Within r²SCAN+U, Ca2Mo3O8 [P6_3mc, No. 186] (T = 300 K) is found to have a third-order force as a percentage of the second-order force for classical thermal displacements of 16, a 4ph percentage of the scattering rate of heat-carrying modes of 6 and a 100 × κ_C/(κ_P + κ_C) of 7.

FeAlF6 [R-3] (at 600 K) was studied in r²SCAN+U, where its third-order force as a percentage of the second-order force for classical thermal displacements equals 24, its 4ph percentage of the scattering rate of heat-carrying modes equals 18 and its 100 × κ_C/(κ_P + κ_C) equals 15.

Y4Zr3O12 [P1, No. 1] (T = 300 K) was studied in r²SCAN, where its third-order force as a percentage of the second-order force for classical thermal displacements equals 13, its 4ph percentage of the scattering rate of heat-carrying modes equals 11 and its 100 × κ_C/(κ_P + κ_C) equals 21.

Within r²SCAN, YSc(AsO4)2 [I-4m2, No. 119] (T = 300 K) is found to have a third-order force as a percentage of the second-order force for classical thermal displacements of 14, a 4ph percentage of the scattering rate of heat-carrying modes of 7 and a 100 × κ_C/(κ_P + κ_C) of 6.

Within r²SCAN, double perovskite lanthanum magnesium titanate (T = 600 K) is found to have a third-order force as a percentage of the second-order force for classical thermal displacements of 19, a 4ph percentage of the scattering rate of heat-carrying modes of 11 and a 100 × κ_C/(κ_P + κ_C) of 31.

Within r²SCAN, ruarsite (RuAsS) (T = 600 K) is found to have a third-order force as a percentage of the second-order force for classical thermal displacements of 16, a 4ph percentage of the scattering rate of heat-carrying modes of 4 and a 100 × κ_C/(κ_P + κ_C) of 1.

Within r²SCAN, Na2CaV4O12 [P4/nbm, No. 125] (T = 300 K) is found to have a third-order force as a percentage of the second-order force for classical thermal displacements of 15, a 4ph percentage of the scattering rate of heat-carrying modes of 16 and a 100 × κ_C/(κ_P + κ_C) of 26.

NiGeTeO6 [P-31c, No. 163] (T = 600 K) was studied in r²SCAN+U, where its third-order force as a percentage of the second-order force for classical thermal displacements equals 16, its 4ph percentage of the scattering rate of heat-carrying modes equals 8 and its 100 × κ_C/(κ_P + κ_C) equals 7.

bcc tungsten (T = 300 K) was studied in r²SCAN, where its third-order force as a percentage of the second-order force for classical thermal displacements equals 8, its 4ph percentage of the scattering rate of heat-carrying modes equals 12 and its 100 × κ_C/(κ_P + κ_C) equals 0.00.

NbAs [I41md] (at 600 K) was studied in r²SCAN, where its third-order force as a percentage of the second-order force for classical thermal displacements equals 18, its 4ph percentage of the scattering rate of heat-carrying modes equals 14 and its 100 × κ_C/(κ_P + κ_C) equals 1.

FeTaTe3 [P2_1/m, No. 11] (T = 600 K) was studied in r²SCAN+rVV10, where its third-order force as a percentage of the second-order force for classical thermal displacements equals 26, its 4ph percentage of the scattering rate of heat-carrying modes equals 7 and its 100 × κ_C/(κ_P + κ_C) equals 3.

TlV3O6(SeO3)2 [P6_3, No. 173] (T = 600 K) was studied in r²SCAN+rVV10, where its third-order force as a percentage of the second-order force for classical thermal displacements equals 20, its 4ph percentage of the scattering rate of heat-carrying modes equals 15 and its 100 × κ_C/(κ_P + κ_C) equals 59.